{"compound": "4H-SiC", "space_group": "P63mc", "system": "Si on C's site next to Ti on Si's site, in its lowest form at each charge", "method": "HSE", "remark": "not checked against measurements", "change in formation energy at a hydrostatic volume change of -1.5% (charge -1, Fermi level at the valence band top) [meV]": 438, "change in formation energy at a hydrostatic volume change of +1.5% (charge -1, Fermi level at the valence band top) [meV]": -430, "change in formation energy at -2% biaxial strain in the (001) plane (charge -1, Fermi level at the valence band top) [meV]": 1225, "change in formation energy at +2% biaxial strain in the (001) plane (charge -1, Fermi level at the valence band top) [meV]": -1372, "change in formation energy at -1% strain under uniaxial stress along [100] in the most favourable orientation (charge -1, Fermi level at the valence band top) [meV]": 171, "change in formation energy at +1% strain under uniaxial stress along [100] in the most favourable orientation (charge -1, Fermi level at the valence band top) [meV]": -309}
{"compound": "reaction SiH* → H* + Si* on Si-terminated Mo3Si(110) precovered with 5.9 O per nm²", "system": "1.35 nm² surface supercell", "method": "harmonic transition-state theory on r2SCAN+rVV10//rev-vdW-DF2", "remark": "the same calculation in rev-vdW-DF2 missed its lab check on clean surfaces' barriers; the layer rearranges into a higher form than its reference, and a lower one may exist", "log10 of the forward rate constant in s⁻¹ (200 °C)": 5.3, "log10 of the forward rate constant in s⁻¹ (300 °C)": 6.6, "log10 of the forward rate constant in s⁻¹ (400 °C)": 7.5, "log10 of the backward rate constant in s⁻¹ (300 °C, per site at unit coverages)": 7.8}
{"compound": "glassy SiO_x at x = 1.5 (Si44O66 structural model)", "system": "one HF molecule, lowest-energy solute site in one amorphous cell, centred 2.68 Å from the nearest atom of the solute-free host, minimum solute–host separation r(H–O) = 1.73 Å", "method": "r2SCAN+rVV10", "remark": "not checked against measurements; the glass is a bond-switching model", "solution energy (from the free gas, negative if bound) [eV]": -0.58, "zero-point correction to the solution energy [eV]": 0.07}
{"compound": "H loss from adsorbed SiH3CH3 to give SiH2CH3* and H* on the Ni/Si termination of NiSi(111) after preadsorption of 6.9 Cl atoms nm⁻²", "system": "1.16 nm² surface supercell", "method": "harmonic transition-state theory on rev-vdW-DF2", "remark": "this method missed its lab check on clean surfaces' barriers; the layer rearranges into a higher form than its reference, and a lower one may exist; the saddle has no imaginary mode on a rigid slab; the surface itself rearranges", "log10 of the backward rate constant in s⁻¹ (300 °C, per site at unit coverages)": 8.4}
{"compound": "a free-standing (001) film of 2 cation layers cut from polar orthorhombic (Pca21) HfO2", "system": "polar axis c, with 2 H2O taken up on each face per 26 Å² cell", "method": "r2SCAN+rVV10", "remark": "this method missed its lab check; includes the effect of the field from its faces' net charge; it may have no barrier to the lower form; rough, as the bare film leaves this phase; only metastable", "energy change from the bare film (per H2O taken up, negative if favorable) [eV]": -1.439}
{"compound": "bare α-MoO3(010)", "system": "ligand transfer O* + GeF4 → O-GeF3* + F*, which hands F to a top Mo atom (originally bonded to 6 O), 1.29 nm² cell", "method": "r2SCAN+rVV10", "remark": "not checked against measurements; the slab may be too thin", "activation barrier (from the adsorbed state) [eV]": 0.73, "transition-state energy (relative to the separated reactants) [eV]": 0.31, "reverse barrier [eV]": 0.13, "overall barrier (largest rise from any state to a later one) [eV]": 0.73}
{"compound": "amorphous InGaO_x (In/Ga = 1/5)", "system": "O atom (bonded to 3 Ga; 2.46 Å from the defect) at an O vacancy (charge 0; the missing O was bonded to 3 Ga; nearest metals Ga at 1.9 Å, Ga at 2.2 Å, Ga at 2.4 Å, Ga at 2.6 Å and Ga at 3.9 Å)", "method": "r²SCAN", "remark": "such values missed their lab check; a learned potential made the glass", "quadrupole coupling C_Q of ¹⁷O [MHz]": 4.83, "field-gradient asymmetry η": 0.30}
{"compound": "amorphous GaZnO_x (Ga/Zn = 2/1)", "system": "O atom (bonded to 3 Ga; 3.51 Å from the defect) at interstitial H (charge +1; as a hydroxyl; nearest metals Ga at 2.3 Å, Ga at 2.4 Å, Ga at 2.6 Å, Zn at 2.6 Å and Zn at 3.0 Å)", "method": "LAK on r2SCAN geometries", "remark": "such values missed their lab check; a learned potential made the glass", "quadrupole coupling C_Q of ¹⁷O [MHz]": 4.28}
{"compound": "amorphous InZnO_x (In/Zn = 1/1)", "system": "H atom (neighbours In at 1.76 Å (which has 3 O), Zn at 2.09 Å (4 O); nearest O at 2.40 and 2.58 Å) at an O vacancy with one H 2.7 Å away (charge 0; as H on metal; the missing O was bonded to 2 In and 1 Zn; the metals nearest to the vacant site are In at 1.7 Å, Zn at 2.1 Å, In at 2.2 Å, In at 3.1 Å and Zn at 3.7 Å)", "method": "r²SCAN", "remark": "not checked against measurements; a learned potential made the glass; this form is never the stable one in HSE06", "isotropic ¹H hyperfine coupling [MHz]": 244, "principal ¹H hyperfine value (smallest in size) [MHz]": 242, "principal ¹H hyperfine value (middle in size) [MHz]": 244, "principal ¹H hyperfine value (largest in size) [MHz]": 245}
{"compound": "reaction RhCp(CO)2* → Rh(cyclo[CCHCHCHCH])(CO)2* + H* on Rh(211) precovered with 1.7 (Cp) per nm²", "system": "1.78 nm² surface supercell", "method": "optB88-vdW//rev-vdW-DF2", "remark": "the same calculation in rev-vdW-DF2 missed its lab check on clean surfaces' barriers; the layer rearranges into a higher form than its reference, and a lower one may exist; an adsorbate's ring lies on the surface, and has nearly left its metal; the search may have missed a lower arrangement of the layer; the barrier may be too low, as DFT didn't follow the whole path; DFT didn't follow the whole path; the saddle is mainly another motion than the bond's breaking", "activation barrier from the adsorbed reactant [eV]": 0.69}
{"compound": "cubic ZnS", "system": "K on Zn's site", "method": "DD-RSH-CAM", "remark": "a further charge may be stable; this method missed its lab check", "highest stable charge [e]": 1, "lowest stable charge [e]": -1}
{"compound": "In_i in amorphous CaMgSi2O6", "system": "net charge +3, Fermi energy at midgap, cell average over ground-state sites", "method": "PBEsol on r2SCAN geometries", "remark": "not checked against measurements; a learned potential made the glass", "solution energy (against bulk In) [eV]": 1.49, "solution energy (against a free In atom) [eV]": -1.23}
{"compound": "an extra Rh atom in silicon-rich hydrogenated amorphous silicon nitride (SiN:H) with 13% H", "system": "charge +1, Fermi level at mid-gap, mean over cells' lowest sites", "method": "HSE06 on r2SCAN geometries", "remark": "not checked against measurements; the glass is a bond-switching model; the glass settled further in some cells", "solution energy (against a free Rh atom) [eV]": -3.81}
{"compound": "pristine α-Al2O3(1-102)", "system": "C atom (in C2H3O2; bonded to 2 O and C) of reacted acetic acid (split into C2H3O2 (on Al) and H (on O)), adsorbed at a surface density of 0.82 × 10¹⁴ per cm²", "method": "r2SCAN+rVV10", "remark": "other products may be lower", "shortest bond length C-O [Å]": 1.26, "longest bond length C-O [Å]": 1.28, "bond length C-C [Å]": 1.49, "height above the adsorbate-free surface's top heavy atom [Å]": 2.0}
{"compound": "diamond-cubic germanium", "system": "Mg_Ge, at the measured lattice, charge -1, spin 1/2, about Cs symmetry, nucleus: Mg with 4 Ge at 2.51 to 2.57 Å, part of the defect, 2.57 Å from the atom with the most spin", "method": "HSE", "remark": "not fully relaxed; probably depends on the cell's size; sensitive to the k-mesh; the isotropic part lacks core polarization", "isotropic ²⁵Mg hyperfine coupling a [MHz]": 1.75, "axial ²⁵Mg hyperfine coupling b (A∥ = a + 2b) [MHz]": -2.24}
{"compound": "B1 magnesia", "system": "In_Mg, net charge +1 e", "method": "r2SCAN + T-matrix", "remark": "not checked against measurements; the defect's scattering is probably a little low; a charged defect's resonance can depend on the cell's size", "lowest resonant phonon-scattering frequency (sharp or broad, from the scattering phase shifts) [THz]": 5.1}